Computed values

hybrid DFT (HSE06) predicts that ordered AgHgScTe$_{0.5}$S$_{2.5}$ (P1, #1) (remark: without LO-TO splitting) has a highest optical phonon frequency at Γ of 359 cm⁻¹.